{"compound": "Zn grown pseudomorphically on Ir(111)", "system": "2 atomic layers thick", "method": "r2SCAN+rVV10", "Φ [eV]": 4.55, "shortest adlayer–Ir(substrate) interatomic distance, first adlayer [Å]": 2.64, "average Bader charge of the first-layer atoms [e]": 0.22, "magnitude of the topmost atomic layer's Hirshfeld magnetic moment per atom (spin only) [μ_B]": 0.00}
{"compound": "RuAl", "space_group": "Pm-3m", "system": "free-standing 1.12 nm thick (111) film, 13 atomic layers, both faces Al-terminated, with 6.5 Cl atoms/nm² adsorbed in an ordered layer on the top face", "method": "r²SCAN", "remark": "this method missed its lab check on elements' work functions", "average work function of the top and bottom surfaces [eV]": 4.81}
{"compound": "cubic ZrN (zirconium nitride)", "space_group": "Fm-3m, cubic", "system": "freestanding [100]-oriented nanowire, 0.63 nm in diameter,, modeled as a periodic Zr6N6 cell of 12 atoms", "method": "r²SCAN", "remark": "this method missed its lab check on elements' work functions", "work function Φ [eV]": 2.47}
{"compound": "an adlayer of atomic P on Ru(0001)", "system": "1.02 nm² cell", "method": "rev-vdW-DF2", "remark": "at best metastable in rev-vdW-DF2; a forced packing, past saturation", "work function at a coverage of 16.7 per nm² [eV]": 4.86, "q_Bader per adsorbate (average, 16.7 nm⁻²) [e]": 0.00, "work function at a coverage of 17.7 per nm² [eV]": 4.73, "q_Bader per adsorbate (average, 17.7 nm⁻²) [e]": -0.02}
{"compound": "lone Sn atom on free-standing graphene with a six-atom hole made by deleting a single ring", "system": "initial adsorption site, periodic layer of 66 atoms per supercell", "method": "r2SCAN+rVV10", "work function of the face carrying the atom [eV]": 4.45}
{"compound": "Co", "space_group": "P63/mmc", "system": "free-standing 0.99 nm thick (0001) film, 5 atomic layers", "method": "RPBE on rescaled PBEsol geometries", "remark": "this method missed its lab check on elements' work functions", "work function Φ [eV]": 4.71}
{"compound": "cubic Rh", "space_group": "Fm-3m, cubic", "system": "unsupported (100) film with a thickness of 0.95 nm, made, 5 ML thick", "method": "RPBE on rescaled r2SCAN geometries", "remark": "this method missed its lab check on elements' work functions", "work function Φ [eV]": 4.91}
{"compound": "Pd2Si", "space_group": "P-62m", "system": "free-standing 0.55 nm thick (0001) film, 3 atomic layers, both faces Pd/Si-terminated and cut 1.75 Å above the next Pd/Si layer", "method": "RPBE on rescaled r2SCAN geometries", "remark": "this method missed its lab check on elements' work functions", "work function Φ [eV]": 4.39}
{"compound": "orthorhombic TiSi2 (titanium silicide)", "space_group": "Fddd, orthorhombic", "system": "freestanding [001]-oriented nanowire, 0.56 nm in diameter,, axes chosen so that a < b < c, 15-atom Ti5Si10 repeat unit", "method": "r²SCAN", "remark": "this method missed its lab check on elements' work functions; partly reconstructed from the ideal cut; magnetic here, unlike the bulk, perhaps spuriously; counted from a Fermi level inside its gap", "work function Φ [eV]": 4.23}
{"compound": "initially bare TiN(100), after adsorbing 11.2 Br per nm²", "system": "0.71 nm² cell", "method": "RPBE//r2SCAN+rVV10", "remark": "a rebuilt layer, which a real surface needn't reach", "Φ [eV]": 5.58, "work function change relative to the unmodified surface [eV]": 2.94}
{"compound": "H-covered Ni(111) at a coverage of 28.9 H atoms/nm², starting from the clean surface", "system": "simulation cell with a 0.62 nm² cross-section parallel to the surface", "method": "r2SCAN+rVV10", "remark": "this method missed its lab check on level shifts", "Φ [eV]": 5.07, "work function change relative to the unmodified surface [eV]": 0.13}
{"compound": "cubic intermetallic RhAl", "space_group": "Pm-3m, cubic", "system": "unsupported (110) film with a thickness of 1.05 nm, made, 5 layers of atoms, upper face decorated with ordered hydrogen adatoms at an areal density of 8 nm⁻²", "method": "PBEsol on rescaled r2SCAN geometries", "remark": "this method missed its lab check on elements' work functions", "average work function of the top and bottom surfaces [eV]": 4.91}
{"compound": "cubic Ta", "space_group": "Im-3m, cubic", "system": "unsupported (111) film with a thickness of 1.15 nm, made, 12 ML thick", "method": "r²SCAN", "remark": "this method missed its lab check on elements' work functions; magnetic here, unlike the bulk, perhaps spuriously", "work function Φ [eV]": 3.86}
{"compound": "pseudomorphic Ir overlayer on TiN(111) with a complete O layer occupying the next N lattice sites", "system": "3 atomic layers thick", "method": "r2SCAN+rVV10", "remark": "an idealized termination", "Φ [eV]": 5.09, "shortest adlayer–O(substrate) interatomic distance, first adlayer [Å]": 2.08, "average Bader charge of the first-layer atoms [e]": 0.15, "magnitude of the topmost atomic layer's Hirshfeld magnetic moment per atom (spin only) [μ_B]": 0.00, "E_d − E_F of the surface layer [eV]": -1.84}
{"compound": "cubic intermetallic PtAl", "space_group": "P2_13, cubic", "system": "unsupported (110) film with a thickness of 0.34 nm, made, 6-layer slab, Al-terminated on both sides, surface layer 0.65 Å above the next Al/Pt layer before relaxation", "method": "r²SCAN", "remark": "this method missed its lab check on elements' work functions", "work function Φ [eV]": 4.52}
{"compound": "an adlayer of atomic I on Al-terminated Al3Ta(110)", "system": "1.4 nm² cell", "method": "rev-vdW-DF2", "remark": "at best metastable in rev-vdW-DF2", "work function at a coverage of 7.2 per nm² [eV]": 5.10, "q_Bader per adsorbate (average, 7.2 nm⁻²) [e]": -0.62}
{"compound": "cubic intermetallic NiAl", "space_group": "Pm-3m, cubic", "system": "freestanding [111]-oriented nanowire, 1.27 nm in diameter,, modeled as a periodic Al27Ni27 cell of 54 atoms", "method": "r²SCAN", "remark": "this method missed its lab check on elements' work functions", "work function Φ [eV]": 4.74}
{"compound": "cubic intermetallic Al3Sc", "space_group": "Pm-3m, cubic", "system": "unsupported (100) film with a thickness of 1.02 nm, made, 5 atomic planes, top and bottom surfaces terminated by aluminum", "method": "PBEsol on rescaled r2SCAN geometries", "remark": "this method missed its lab check on elements' work functions", "work function Φ [eV]": 4.38}
{"compound": "Al", "space_group": "Fm-3m", "system": "free-standing 0.45 nm diameter [111] nanowire, 7 atoms per repeat", "method": "r²SCAN", "remark": "this method missed its lab check on elements' work functions", "work function Φ [eV]": 4.48}
{"compound": "an adlayer of WCp on W(110)", "system": "1.14 nm² cell", "method": "rev-vdW-DF2", "remark": "lies above a mixture of thinner and denser layers in rev-vdW-DF2", "work function at a coverage of 1.8 per nm² [eV]": 3.83, "q_Bader per adsorbate (average, 1.8 nm⁻²) [e]": -0.42, "work function at a coverage of 2.6 per nm² [eV]": 3.61, "q_Bader per adsorbate (average, 2.6 nm⁻²) [e]": -0.29, "work function at a coverage of 4.4 per nm² [eV]": 3.57, "q_Bader per adsorbate (average, 4.4 nm⁻²) [e]": -0.35}
{"compound": "Al grown pseudomorphically on Ta(100)", "system": "film thickness 1 ML", "method": "r2SCAN+rVV10", "Φ [eV]": 3.84, "shortest adlayer–Ta(substrate) interatomic distance, first adlayer [Å]": 2.73, "average Bader charge of the first-layer atoms [e]": 0.08, "magnitude of the topmost atomic layer's Hirshfeld magnetic moment per atom (spin only) [μ_B]": 0.00}
{"compound": "Ag grown pseudomorphically on Au(111)", "system": "2 atomic layers thick", "method": "r2SCAN+rVV10", "Φ [eV]": 4.49, "shortest adlayer–Au(substrate) interatomic distance, first adlayer [Å]": 2.88, "average Bader charge of the first-layer atoms [e]": 0.11, "magnitude of the topmost atomic layer's Hirshfeld magnetic moment per atom (spin only) [μ_B]": 0.00, "E_d − E_F of the surface layer [eV]": -4.38}
{"compound": "single W atom on freestanding 1H-phase NbS2 monolayer with two S vacancies on opposite faces at nearest sites", "system": "initial adsorption site, periodic layer of 46 atoms per supercell", "method": "rev-vdW-DF2", "work function of the face carrying the atom [eV]": 5.84}
{"compound": "cubic Ag", "space_group": "Fm-3m, cubic", "system": "freestanding [100]-oriented nanowire, 0.87 nm in diameter,, 14 atoms in one repeat length", "method": "PBEsol on rescaled r2SCAN geometries", "remark": "this method missed its lab check on elements' work functions", "work function Φ [eV]": 4.05}
{"compound": "adsorbed layer of N(CH3)2 on Al-terminated Al3Ti(110)", "system": "1.4 nm² of surface per periodic cell", "method": "rev-vdW-DF2", "work function at a coverage of 5.7 per nm² [eV]": 3.31, "work function at a coverage of 6.4 per nm² [eV]": 3.24, "q_Bader per adsorbate (average, 6.4 nm⁻²) [e]": -0.89}
{"compound": "Fe grown pseudomorphically on W(100)", "system": "film thickness 1 ML", "method": "r2SCAN+rVV10", "remark": "the slab's magnetism may be an artefact", "Φ [eV]": 4.09, "shortest adlayer–W(substrate) interatomic distance, first adlayer [Å]": 2.61, "average Bader charge of the first-layer atoms [e]": 0.02, "magnitude of the topmost atomic layer's Hirshfeld magnetic moment per atom (spin only) [μ_B]": 3.28, "E_d − E_F of the surface layer [eV]": -1.51}
{"compound": "NbSi2", "space_group": "P6222", "system": "free-standing 0.48 nm diameter [2-1-10] nanowire, 6 atoms per repeat, as Nb2Si4", "method": "RPBE on rescaled r2SCAN geometries", "remark": "this method missed its lab check on elements' work functions; partly reconstructed from the ideal cut; counted from a Fermi level inside its gap", "work function Φ [eV]": 4.21}
{"compound": "an adlayer of CN on Cu(111)", "system": "0.9 nm² cell", "method": "rev-vdW-DF2", "remark": "the surface itself rearranges", "work function at a coverage of 7.8 per nm² [eV]": 7.53, "q_Bader per adsorbate (average, 7.8 nm⁻²) [e]": -0.53}
{"compound": "NiSi", "space_group": "Pnma", "system": "free-standing 0.67 nm thick (010) film, 4 atomic layers, with 3.5 O atoms/nm² adsorbed in an ordered layer on the top face", "method": "PBEsol on rescaled r2SCAN geometries", "remark": "this method missed its lab check on elements' work functions", "average work function of the top and bottom surfaces [eV]": 4.88}
{"compound": "CHC/CoSi(100), Co/Si-terminated surface", "system": "1.17 nm² of surface per periodic cell", "method": "rev-vdW-DF2", "work function at a coverage of 4.3 per nm² [eV]": 4.53, "q_Bader per adsorbate (average, 4.3 nm⁻²) [e]": -0.96, "work function at a coverage of 5.1 per nm² [eV]": 4.52, "q_Bader per adsorbate (average, 5.1 nm⁻²) [e]": -0.96}
{"compound": "an adlayer of Me-amd on Si-terminated IrSi(011) (axes b < a < c)", "system": "1.57 nm² cell, Me-amd: N,N'-dimethylacetamidinate", "method": "rev-vdW-DF2", "remark": "a forced packing, past saturation", "work function at a coverage of 4.4 per nm² [eV]": 2.58, "q_Bader per adsorbate (average, 4.4 nm⁻²) [e]": -0.74, "work function at a coverage of 5.1 per nm² [eV]": 2.91, "q_Bader per adsorbate (average, 5.1 nm⁻²) [e]": -0.71}
{"compound": "MoP", "space_group": "P-6m2", "system": "free-standing 1.43 nm thick (0001) film, 9 atomic layers, both faces Mo-terminated", "method": "PBEsol on rescaled r2SCAN geometries", "remark": "this method missed its lab check on elements' work functions", "work function Φ [eV]": 4.17}